## OH-covered SiO2 (101) surface (α-cristobalite model) with 4.9 (Si-O)3Si-OH groups per nm², etch step F2(g) → F (near the surface, with no covalent bond to it) + F (on the site's own Si), with none of the surface's bonds parted, where F isn't free, but shares its unpaired electron with O, 2.1 Å away (the first reaction of F2 near the Si-O back bond of (*O)3SiF), 1.63 nm² cell
RPBE//r2SCAN+rVV10 results
remark: not checked against measurements
binding energy of the reactant on the surface before reaction (negative if bound): 0.01 eV

## Ge(111) with a full layer of H, one on each top Ge atom, etch step (*Ge)3GeCl + H2O(g) → (*Ge)2GeCl(OH) + *GeH (H2O breaking the Ge-Ge back bond), 1.25 nm² cell
RPBE//r2SCAN+rVV10 results
remark: not checked against measurements
binding energy of the reactant on the surface before reaction (negative if bound): -0.02 eV
E(product) − E(separated reactants): 1.31 eV

## clean α-Al2O3(1-102) surface, etch step *AlCl2 + HCl(g) → *AlCl2-Cl + H (on 1 Cl) (HCl splitting its H-Cl bond; once the site has reacted with 2 HCl), 1.22 nm² cell
rev-vdW-DF2//r2SCAN+rVV10 results
remark: not checked against measurements
initial-state adsorption energy E_ad (negative for binding): -0.65 eV

## (0001) face of beta-Si3N4 bearing 6.0 chlorine atoms and 6.0 NH groups per square nanometer, etch step (*N)SiCl3 + HF(g) → *NH + SiCl3F(g) (HF breaking the last Si-N back bond; once the site has reacted with 2 HCl), 1.50 nm² cell
HSE06-D3(BJ)//r2SCAN+rVV10 with a ωB97M-V cluster correction results
remark: not checked against measurements; includes the strain of a crowded layer
initial-state adsorption energy E_ad (negative for binding): -0.21 eV
reaction energy ΔE_r (free reactants → free products): -1.42 eV
energy change on forming the adsorbed products from the separated reactants: -1.99 eV
desorption energy E_des of the volatile product: 0.57 eV